{"formula": "tetragonal Ag2BeSe4Si", "sg": "I-4", "xc": "r²SCAN+rVV10", "total magnetic moment per atom [Bohr magnetons per atom]": 0.0}